DFT results

Compound  Symmetry  System  Method  Remark  Result
Sc12GaAl3  P4/mmm  neutral vacancy on the Sc sublattice (VSc) (site 5 of 5), 32-atom cell, from the pure elements  DFT-r2SCAN  -  defect formation enthalpy ΔH_f 1.54 eV
Li2MnF5  C2/c  -  DD-r2SCANH  -  calculated widest band gap in the vicinity of the Fermi level 7.646 eV; calculated energy of the lowest unoccupied state relative to the highest occupied state 7.646 eV; largest on-site spin moment 3.809 μ_B
Pb7S3Se4  C2/m  substitutional I impurity at the S site (IS) (site 2 of 2), 1 in 9  DFT-HSE06  -  calculated widest band gap in the vicinity of the Fermi level 0.790 eV; calculated energy of the lowest unoccupied state relative to the highest occupied state 0.000 eV
K2NaZnF6  Fm-3m  (110) surface, 8.8 Å film  PET-MAD-S 1.6 (machine-learned potential)  -  surface energy σ 0.53 J m⁻²
ScZrRuCo  F-43m  Pd substituting for Co, 1 in 8  DFT-PBEsol  -  DOS near E_F (about ±0.4 eV) 0.528 states/eV per atom; DOS spin polarization near E_F 13.28 %; net μ_spin per cell 2.179 μ_B; largest on-site spin moment 0.458 μ_B
Y2SiSe  I4_1/amd  (101) surface, 10.3 Å film  MS0  -  DOS near E_F (about ±0.2 eV) 0.090 states/eV per atom
Ho2Fe6BC3  P-6m2  -  DFT-PBEsol  doubtful: the run may have ended in a false, metastable or unconverged electronic or spin state  formation energy per atom -0.25 eV atom⁻¹
Pt4NiCu5  C2/m  -  SevenNet-l3i5 (machine-learned potential)  -  lowest optical phonon frequency at Γ (imaginary shown as negative) 58.61 1/cm